DFT results

[HSE06 on r2SCAN geometries] amorphous InGaZnO4 (cooled at 270 K/ps), O atom (bonded to 2 Ga and 1 Zn; 3.31 Å from the defect) at interstitial H (charge -1; as H on metal; nearest metals Zn at 1.6 Å, Zn at 1.8 Å, In at 2.7 Å, Zn at 3.2 Å and Zn at 3.6 Å) (remark: such values missed their lab check; a learned potential made the glass; the structure isn't a minimum in HSE06; usually not the lowest form at this charge): C_Q (e²qQ/h) of ¹⁷O = 4.99 MHz